1. Cu1 O6 Pd1 Y2 (P2₁/c, monoclinic): r2SCAN shifted to the HSE06 gap refractive index in the long-wavelength limit 2.67, high-frequency relative permittivity 7.13, index of refraction n for 589 nm light 3.21, long-wavelength Δn 0.341, birefringence at 589 nm 0.842, photon energy hν at the 1 per micron onset of direct absorption 2.23 eV
2. At1 Bi1 Cl2 (C2/m, monoclinic): r2SCAN+rVV10 shifted to the HSE06 gap refractive index in the long-wavelength limit 2.37, high-frequency relative permittivity 5.61, index of refraction n for 589 nm light 2.56, long-wavelength Δn 0.363, birefringence at 589 nm 0.511, V-number 8.6
3. Br2 Cl4 K2 S1 (I4/m, tetragonal): r2SCAN+rVV10 shifted to the HSE06 gap refractive index in the long-wavelength limit 2.28, high-frequency relative permittivity 5.20, index of refraction n for 589 nm light 2.57, long-wavelength Δn 0.248, birefringence at 589 nm 0.464, photon energy hν at the 1 per micron onset of direct absorption 2.73 eV
4. Al1 F6 Na1 Pb1 (P3̄1c, trigonal): r2SCAN shifted to the HSE06 gap with spin–orbit coupling refractive index in the long-wavelength limit 1.53, high-frequency relative permittivity 2.34, index of refraction n for 589 nm light 1.55, long-wavelength Δn 0.000, birefringence at 589 nm 0.000, V-number 45
5. NaGe(CO3)(PO4) (P21/m): r2SCAN shifted to the HSE06 gap refractive index in the long-wavelength limit 1.58, high-frequency relative permittivity 2.51, index of refraction n for 589 nm light 1.59, long-wavelength Δn 0.106, birefringence at 589 nm 0.110, V-number 71
6. Br6 Na1 Tl1 U1 (P3̄1c, trigonal): r2SCAN+U shifted to the HSE06 gap refractive index in the long-wavelength limit 1.82, high-frequency relative permittivity 3.32, index of refraction n for 589 nm light 1.87, long-wavelength Δn 0.000, birefringence at 589 nm 0.000, V-number 19
7. O24 P6 Sb1 V5 (P1, triclinic): r2SCAN+U shifted to the HSE06 gap refractive index in the long-wavelength limit 1.96, high-frequency relative permittivity 3.82, index of refraction n for 589 nm light 1.82, long-wavelength Δn 0.264, birefringence at 589 nm 0.319, photon energy hν at the 1 per micron onset of direct absorption 1.49 eV
8. Ac3 Pu1 Rb4 S8 (R3̄m, rhombohedral): r2SCAN+rVV10 shifted to the HSE06 gap refractive index in the long-wavelength limit 1.99, high-frequency relative permittivity 3.95, index of refraction n for 589 nm light 2.04, long-wavelength Δn 0.093, birefringence at 589 nm 0.110, V-number 24
9. C22H10N8PtS8 (P-1): r2SCAN+rVV10 shifted to the HSE06 gap refractive index in the long-wavelength limit 2.49, high-frequency relative permittivity 6.18, index of refraction n for 589 nm light 3.30, long-wavelength Δn 0.419, birefringence at 589 nm 2.452, photon energy hν at the 1 per micron onset of direct absorption 0.88 eV
10. Bi3FeCr2O12 (C2/c): r2SCAN+U shifted to the HSE06 gap refractive index in the long-wavelength limit 2.43, high-frequency relative permittivity 5.92, index of refraction n for 589 nm light 2.63, long-wavelength Δn 0.120, birefringence at 589 nm 0.189, V-number 7.4
11. C₄H₉Br₂NO₂Pb₂ (P1̄, triclinic): r2SCAN+rVV10 shifted to the HSE06 gap refractive index in the long-wavelength limit 1.93, high-frequency relative permittivity 3.72, index of refraction n for 589 nm light 1.99, long-wavelength Δn 0.085, birefringence at 589 nm 0.102, V-number 21
12. Al1 Ca2 In1 S5 (Cmc2₁, orthorhombic): r2SCAN shifted to the HSE06 gap refractive index in the long-wavelength limit 2.35, high-frequency relative permittivity 5.53, index of refraction n for 589 nm light 2.47, long-wavelength Δn 0.011, birefringence at 589 nm 0.014, V-number 15
13. Cu1 Lu1 Se3 Sr1 (Cmcm, orthorhombic): r2SCAN shifted to the HSE06 gap refractive index in the long-wavelength limit 2.56, high-frequency relative permittivity 6.55, index of refraction n for 589 nm light 2.75, long-wavelength Δn 0.070, birefringence at 589 nm 0.090, photon energy hν at the 1 per micron onset of direct absorption 2.74 eV
14. Cs2 Pb2 Se2 Te1 (C2/m, monoclinic): r2SCAN+rVV10 shifted to the HSE06 gap refractive index in the long-wavelength limit 2.77, high-frequency relative permittivity 7.67, index of refraction n for 589 nm light 3.78, long-wavelength Δn 0.421, birefringence at 589 nm 1.713, photon energy hν at the 1 per micron onset of direct absorption 1.58 eV
15. ZrSeS (Pmn21): r2SCAN+rVV10 shifted to the HSE06 gap refractive index in the long-wavelength limit 3.02, high-frequency relative permittivity 9.13, index of refraction n for 589 nm light 4.09, long-wavelength Δn 0.540, birefringence at 589 nm 1.435, photon energy hν at the 1 per micron onset of direct absorption 1.98 eV
16. Co2 Mn1 Na3 O6 (C2/m, monoclinic): r2SCAN+U shifted to the HSE06 gap refractive index in the long-wavelength limit 2.08, high-frequency relative permittivity 4.31, index of refraction n for 589 nm light 2.15, long-wavelength Δn 0.255, birefringence at 589 nm 0.293, V-number 17
17. O3 Pb1 Zr1 (Cm, monoclinic): r2SCAN shifted to the HSE06 gap refractive index in the long-wavelength limit 2.30, high-frequency relative permittivity 5.29, index of refraction n for 589 nm light 2.38, long-wavelength Δn 0.034, birefringence at 589 nm 0.038, V-number 22 [experiment: O3 Pb1 Zr1 (Pbam): refractive index 2.18 (at 589 nm, middle principal value), electronic permittivity 4.8]
18. Mn2 O6 Sr3 (I4/mmm, tetragonal): r2SCAN+U shifted to the HSE06 gap refractive index in the long-wavelength limit 2.05, high-frequency relative permittivity 4.19, index of refraction n for 589 nm light 2.12, long-wavelength Δn 0.091, birefringence at 589 nm 0.106, photon energy hν at the 1 per micron onset of direct absorption 2.92 eV
19. Al2 Mg2 S1 Se4 (P3̄m1, trigonal): r2SCAN+rVV10 shifted to the HSE06 gap refractive index in the long-wavelength limit 2.33, high-frequency relative permittivity 5.43, index of refraction n for 589 nm light 2.44, long-wavelength Δn 0.072, birefringence at 589 nm 0.089, photon energy hν at the 1 per micron onset of direct absorption 3.41 eV
20. At3 In1 Tl2 (Immm, orthorhombic): r2SCAN+rVV10 shifted to the HSE06 gap refractive index in the long-wavelength limit 2.76, high-frequency relative permittivity 7.61, index of refraction n for 589 nm light 3.26, long-wavelength Δn 0.009, birefringence at 589 nm 0.058, photon energy hν at the 1 per micron onset of direct absorption 1.66 eV
21. ordered RbMg₁.₅Hg₀.₅F₆ (R3̄m, rhombohedral): r2SCAN shifted to the HSE06 gap refractive index in the long-wavelength limit 1.79, high-frequency relative permittivity 3.22, index of refraction n for 589 nm light 2.37, long-wavelength Δn 0.051, birefringence at 589 nm 0.199, photon energy hν at the 1 per micron onset of direct absorption 1.69 eV
22. Cl1 Fr2 H1 (R3̄m, rhombohedral): r2SCAN+rVV10 shifted to the HSE06 gap refractive index in the long-wavelength limit 1.69, high-frequency relative permittivity 2.85, index of refraction n for 589 nm light 1.73, long-wavelength Δn 0.004, birefringence at 589 nm 0.006, V-number 25
23. Br5 In1 Pb2 (P2₁/c, monoclinic): r2SCAN+rVV10 shifted to the HSE06 gap refractive index in the long-wavelength limit 2.40, high-frequency relative permittivity 5.74, index of refraction n for 589 nm light 2.56, long-wavelength Δn 0.046, birefringence at 589 nm 0.062, V-number 11
24. Gd1 I6 K3 (C2, monoclinic): r2SCAN+rVV10 shifted to the HSE06 gap refractive index in the long-wavelength limit 1.75, high-frequency relative permittivity 3.05, index of refraction n for 589 nm light 1.78, long-wavelength Δn 0.005, birefringence at 589 nm 0.006, V-number 29